DFT results

compound, symmetry, case, method, result, observed
MnV5B8, C2, -, rVV10, electronic density of states near the Fermi level (within about 0.4 eV) 0.471 states/eV per atom; spin polarization near the Fermi level 8.70 %; largest atomic spin magnetic moment 1.058 Bohr magnetons, -
Ti2CN, P-3m1, -, LDA, electronic density of states near the Fermi level (within about 0.4 eV) 0.332 states/eV per atom, -
MgZrRuRh, F-43m, -, BEEF-vdW, electronic density of states near the Fermi level (within about 0.4 eV) 0.550 states/eV per atom, -
MgTiRh4Zn2, I-4m2, -, r2SCAN+SOC, electronic density of states near the Fermi level (within about 0.4 eV) 0.385 states/eV per atom, -
Pd3Te8, R-3, +2.4% strain applied along the [0001] axis, optB88-vdW, electronic density of states near the Fermi level (within about 0.4 eV) 0.541 states/eV per atom, -
Nb4CuTe8, F-43m, using the V4CuTe8 cell parameters, HSE06, electronic density of states near the Fermi level (within about 0.4 eV) 0.643 states/eV per atom, -
VMo3SSe7, Pm, -, PBEsol, electronic density of states near the Fermi level (within about 0.4 eV) 0.321 states/eV per atom, -
AuPbBi, Fddd, -, WC, electronic density of states near the Fermi level (within about 0.4 eV) 0.427 states/eV per atom, -
C20H16Br4FeS8Se8, P-1, -, r2SCAN+D3(BJ), electronic density of states near the Fermi level (within about 0.4 eV) 0.111 states/eV per atom; spin polarization near the Fermi level -38.21 %; largest atomic spin magnetic moment 3.804 Bohr magnetons, -
chromium nitride, I4/mmm, "(110) biaxial strain, ε∥ = +2%, ε⊥ = 0", PBEsol, electronic density of states near the Fermi level (within about 0.4 eV) 0.801 states/eV per atom; largest atomic spin magnetic moment 2.177 Bohr magnetons; strain energy per atom 12.52 meV atom⁻¹; avg. in-plane stress (+ = tension) 12.46 GPa, "unstrained CrN (phase not stated): ordered moment = 2.36 μB (for Cr, 4.2 K, low-temperature distorted phase, neutron diffraction)"
WMo2O8, P-3m1, -, mTASK, electronic density of states near the Fermi level (within about 0.4 eV) 0.259 states/eV per atom, -
Zr2TiPt4Si4, Immm, -2.4% strain applied along the [010] axis, r2SCAN+SOC, electronic density of states near the Fermi level (within about 0.4 eV) 0.335 states/eV per atom, -
Zr5BSn3, P6_3/mcm, -1% strain applied along the [1-100] axis, r2SCAN, "electronic density of states near the Fermi level (within about 0.4 eV) 0.546 states/eV per atom; strain energy per atom 1.349 meV atom⁻¹; uniaxial stress (+ tensile, − compressive) -2.098 GPa", -
UPt2Ge2, I4/mmm, -, AM05, electronic density of states near the Fermi level (within about 0.4 eV) 1.652 states/eV per atom; largest atomic spin magnetic moment 2.168 Bohr magnetons, -
PtPd2Al, Fmmm, -, optB86b-vdW, electronic density of states near the Fermi level (within about 0.4 eV) 0.588 states/eV per atom, -
Cd4MnPd5, P4/mmm, ferromagnetic configuration, LDA, electronic density of states near the Fermi level (within about 0.4 eV) 0.341 states/eV per atom; spin polarization near the Fermi level -8.77 %; largest atomic spin magnetic moment 3.579 Bohr magnetons, -
CoFe7B4, Amm2, at 6 gigapascals, PBEsol, electronic density of states near the Fermi level (within about 0.4 eV) 0.883 states/eV per atom; spin polarization near the Fermi level -6.13 %; largest atomic spin magnetic moment 1.773 Bohr magnetons, -
Sr5Ga5Pb, P-6m2, -, WC, electronic density of states near the Fermi level (within about 0.4 eV) 0.389 states/eV per atom, -
Ag4In3Sn3, P2/c, using the Ni4In3Sn3 cell parameters, PBEsol, electronic density of states near the Fermi level (within about 0.4 eV) 0.301 states/eV per atom, -
La2Fe2SiGe3, Pm, -, r2SCAN+rVV10, electronic density of states near the Fermi level (within about 0.4 eV) 0.525 states/eV per atom, -
Y4Ir7Ge6, Im-3m, -, HSE06, electronic density of states near the Fermi level (within about 0.4 eV) 0.283 states/eV per atom, -
PtNi3Si4, Cmc2_1, strained +2.25% in shear between [100] and [010], optB88-vdW, electronic density of states near the Fermi level (within about 0.4 eV) 0.295 states/eV per atom, -
GePb8C3, P3m1, biaxially strained by +1% in the (0001) plane, LDA, electronic density of states near the Fermi level (within about 0.4 eV) 0.421 states/eV per atom, -
HfTaW6S12Se4, Imm2, at 2 gigapascals, rev-vdW-DF2, electronic density of states near the Fermi level (within about 0.4 eV) 0.196 states/eV per atom, -